{"compound": "sederholmite (NiSe)", "system": "-1% biaxial strain in the (0001) plane", "method": "DFT (PBE)", "density of states N(E) averaged over approximately EF ± 0.2 eV [states/eV per atom]": 0.677, "strain energy per atom [meV per atom]": 1.524, "mean in-plane normal stress in the tension-positive convention [GPa]": -1.879}
{"compound": "BaScAg2Sb4", "space_group": "P4mm, no. 99", "method": "DFT (LDA)", "density of states N(E) averaged over approximately EF ± 0.2 eV [states/eV per atom]": 0.546}
{"compound": "SbInSe2Te", "space_group": "R3m", "method": "PBE+D3(BJ)", "remark": "doubtful: the gap is so narrow that the bands may be crossed or inverted", "calculated band gap [eV]": 0.12}
{"compound": "WTeO6", "space_group": "P4/mmm, no. 123", "method": "GW (G0W0 from PBE)", "calculated smallest direct gap [eV]": 2.701}